Formula  System  Functional  Solute-to-nearest-Mo distance for the Ti solute [Å]  Bader partial charge of the Ti impurity atom [e]  Titanium solute atomic volume from Voronoi analysis [Å3]
Ti at the Σ5 (210)[001] symmetric tilt grain boundary in bcc Mo  most stable site, one solute atom per 0.89 nm²  r2SCAN  2.73  1.23  16.2